{"compound": "Cu2Zn3", "space_group": "Fdd2", "system": "neutral Zn vacancy (site 1 of 2), 30-atom cell", "method": "DFT (r2SCAN)", "mean outward displacement of first-shell atoms from the defect site [Å]": -0.062, "maximum host-atom displacement [Å]": 0.238}
{"compound": "La3AuAg3", "space_group": "Imm2, No. 44", "method": "OFR2", "remark": "doubtful: it includes the strain energy of another functional's geometry", "formation energy per atom [eV/atom]": -0.4}